DFT results

Crystal, Symmetry, Theory, Result
Nb2PTe2, R-3m, r2SCAN+rVV10, nearest-neighbour bond length d(Nb–P) 2.46 Å; nearest-neighbour bond length d(Nb–Te) 2.87 Å
Zr2TiNiPd3As4, Pm, r2SCAN, nearest-neighbour bond length d(Ni–As) 2.36 Å; nearest-neighbour bond length d(Pd–As) 2.46 Å; nearest-neighbour bond length d(Ti–As) 2.64 Å; nearest-neighbour bond length d(Zr–As) 2.65 Å
Mg30AlVO32, P4/mmm, r2SCAN+U, nearest-neighbour bond length d(Al–O) 1.80 Å; nearest-neighbour bond length d(Mg–O) 2.03 Å; nearest-neighbour bond length d(V–O) 2.16 Å
CuInGa5, P4/mmm, r2SCAN, nearest-neighbour bond length d(Cu–Ga) 2.52 Å; nearest-neighbour bond length d(In–Ga) 2.88 Å
Pr₃Ir₄Ge₁₃, Pm-3n, r2SCAN, nearest-neighbour bond length d(Ir–Ge) 2.51 Å; Ge–Ge nearest-neighbor distance 2.63 Å; nearest-neighbour bond length d(Pr–Ge) 3.21 Å
LaNiRhGaAs, P4/nmm, r2SCAN, nearest-neighbour bond length d(Ni–As) 2.42 Å; nearest-neighbour bond length d(Rh–As) 2.50 Å; nearest-neighbour bond length d(Rh–Ga) 2.51 Å; nearest-neighbour bond length d(La–Ni) 3.18 Å
Cr₂CoPt₉, P4/mmm, r2SCAN, nearest-neighbour bond length d(Co–Pt) 2.73 Å; Pt–Pt nearest-neighbor distance 2.73 Å; nearest-neighbour bond length d(Cr–Pt) 2.76 Å
Cu2NiSe4, P-1, r2SCAN, nearest-neighbour bond length d(Cu–Se) 2.38 Å; nearest-neighbour bond length d(Ni–Se) 2.44 Å
ScNbB₃, Cmcm, r2SCAN, B–B nearest-neighbor distance 1.80 Å; nearest-neighbour bond length d(Nb–B) 2.43 Å; nearest-neighbour bond length d(Sc–B) 2.49 Å
ordered TiGa₀.₅Al₀.₅, P4/mmm, r2SCAN, nearest-neighbour bond length d(Ga–Al) 2.79 Å; Ti–Ti nearest-neighbor distance 2.79 Å
ScCu2Ge2, I4/mmm, r2SCAN, Ge–Ge nearest-neighbor distance 2.38 Å; nearest-neighbour bond length d(Cu–Ge) 2.40 Å; nearest-neighbour bond length d(Sc–Ge) 2.99 Å
Ti₆CoNi₂, Amm2, r2SCAN, nearest-neighbour bond length d(Ti–Ni) 2.29 Å; nearest-neighbour bond length d(Ti–Co) 2.45 Å
C₁₀H₂₀N₂O₂, P-1, r2SCAN+rVV10, nearest-neighbour bond length d(H–N) 1.02 Å; nearest-neighbour bond length d(C–H) 1.09 Å; nearest-neighbour bond length d(C–O) 1.23 Å
Tl₂TiBrCl₅, I4mm, r2SCAN+rVV10, nearest-neighbour bond length d(Ti–Cl) 2.33 Å; nearest-neighbour bond length d(Ti–Br) 2.53 Å; nearest-neighbour bond length d(Tl–Br) 3.44 Å
InAl₂C, P6₃/mmc, r2SCAN, nearest-neighbour bond length d(Al–C) 2.08 Å; nearest-neighbour bond length d(In–Al) 3.05 Å
Sc5Pt, C2/m, r2SCAN, nearest-neighbour bond length d(Sc–Pt) 2.74 Å; Sc–Sc nearest-neighbor distance 3.06 Å
TiNbZnIn, Pmmm, r2SCAN, nearest-neighbour bond length d(Ti–Nb) 2.83 Å; nearest-neighbour bond length d(Zn–In) 2.83 Å
PtS₄F, P-1, r2SCAN+rVV10, nearest-neighbour bond length d(S–F) 1.66 Å; S–S nearest-neighbor distance 1.93 Å; nearest-neighbour bond length d(Pt–S) 2.30 Å
Na4NiU3N8, C2/m, r2SCAN, nearest-neighbour bond length d(Ni–N) 2.05 Å; nearest-neighbour bond length d(U–N) 2.09 Å; nearest-neighbour bond length d(Na–N) 2.35 Å
Ti₂Ni₂Pt₂ZnAl, P-4m2, r2SCAN, nearest-neighbour bond length d(Pt–Al) 2.59 Å; nearest-neighbour bond length d(Ti–Pt) 2.59 Å; nearest-neighbour bond length d(Ni–Zn) 2.61 Å; nearest-neighbour bond length d(Ti–Ni) 2.61 Å
LaRhZn₁₁, C2/m, r2SCAN, nearest-neighbour bond length d(Rh–Zn) 2.53 Å; Zn–Zn nearest-neighbor distance 2.53 Å; nearest-neighbour bond length d(La–Zn) 3.20 Å
Sc₅IrPt₂, Pbam, r2SCAN, nearest-neighbour bond length d(Sc–Ir) 2.57 Å; nearest-neighbour bond length d(Sc–Pt) 2.62 Å
Ba₁₂Ag₅In, Immm, r2SCAN, Ag–Ag nearest-neighbor distance 2.85 Å; nearest-neighbour bond length d(Ba–Ag) 3.41 Å; nearest-neighbour bond length d(Ba–In) 3.77 Å
MgCu₃Ga₃, R-3, r2SCAN, nearest-neighbour bond length d(Cu–Ga) 2.41 Å; nearest-neighbour bond length d(Mg–Cu) 2.62 Å
V₆Mo₅Sb, Immm, r2SCAN, nearest-neighbour bond length d(V–Mo) 2.61 Å; nearest-neighbour bond length d(V–Sb) 2.74 Å
Ti₃Ga₅, Pmmm, r2SCAN, nearest-neighbour bond length d(Ti–Ga) 2.67 Å; Ga–Ga nearest-neighbor distance 2.70 Å
LaNi4Pt, Cmmm, r2SCAN, Ni–Ni nearest-neighbor distance 2.42 Å; nearest-neighbour bond length d(Ni–Pt) 2.58 Å; nearest-neighbour bond length d(La–Ni) 2.88 Å
C₈H₁₂O₃, P-1, r2SCAN+rVV10, nearest-neighbour bond length d(H–O) 0.98 Å; nearest-neighbour bond length d(C–H) 1.08 Å; nearest-neighbour bond length d(C–O) 1.22 Å
Sr₂PdSn₆, P-3m1, r2SCAN, nearest-neighbour bond length d(Pd–Sn) 2.78 Å; nearest-neighbour bond length d(Sr–Sn) 3.47 Å
Tl2ThTe3, C2/m, r2SCAN+rVV10, nearest-neighbour bond length d(Th–Te) 3.12 Å; nearest-neighbour bond length d(Tl–Te) 3.33 Å
Hg(HF₂)₂, Fddd, r2SCAN, nearest-neighbour bond length d(H–F) 1.14 Å; nearest-neighbour bond length d(Hg–F) 2.38 Å
Ba₃MnGe₂O₈, P-3m1, r2SCAN+U, nearest-neighbour bond length d(Ge–O) 1.72 Å; nearest-neighbour bond length d(Mn–O) 2.19 Å; nearest-neighbour bond length d(Ba–O) 2.46 Å